Calculated properties

Q: What does vdW-DF-C09 give for ordered TaSe₀.₂₅S₂.₇₅ (Pm) (remark: doubtful: it includes the strain energy of another functional's geometry)?
A: The formation energy is -1.21 eV per atom.